Calculated properties

Q: What does rev-vdW-DF2 give for GaInS2 (Cm) (remark: doubtful: it relaxed to a cell whose proportions differ from the given one's by over 8%)?
A: The hole conductivity effective mass (directional harmonic mean) is 0.398 m₀.

Task: estimate the HISS+SOC result for a freestanding sheet of Pb2MgI6 (C2/m) (1 monolayer).
Answer: calculated Eg^dir 2.943 eV

Q: What does r2SCAN+rVV10 give for NiCoAs(110) (F-43m) (film thickness 7.6 Å)?
A: The mean density of states in a window of roughly ±0.2 eV centred on EF is 0.841 states/eV per atom.

Task: estimate the HSE06 result for In3Sc2 (P4/m).
Answer: mean density of states in a window of roughly ±0.4 eV centred on EF 0.533 states/eV per atom